compound & space group & case & functional & remark & result \\
\hline
monoclinic HfO2 & P21/c & Os on Hf's site, net spin 0 μB at charge -2 and 1 μB at charge -3 & DFT (r2SCAN) & a lower electronic state was found; one charge is never the lowest (negative U); one vibration describes it poorly; such values missed their lab check & S_HR in charge state -2, from the geometry of charge state -3 88; effective vibrational energy ħΩ of the charge -2 state along the -2/-3 configuration coordinate 21 meV; effective vibrational energy ħΩ of the charge -3 state along the -2/-3 configuration coordinate 21 meV \\
low quartz (silicon dioxide) & - & complex formed by a substitutional gallium impurity at the silicon site and hydrogen at an interstitial site, total spin moment of 0 μB in the 0 charge state and 1 μB in the -1 charge state & DD-r²SCAN & it has rearranged away from the named sites; one charge is never the lowest (negative U); one vibration describes it poorly; such values missed their lab check & S_HR in charge state 0, from the geometry of charge state -1 81; effective vibrational energy ħΩ of the charge 0 state along the 0/-1 configuration coordinate 34 meV; effective vibrational energy ħΩ of the charge -1 state along the 0/-1 configuration coordinate 33 meV; PL band width W(0 K) for hole capture by the -1 state 0.61 eV \\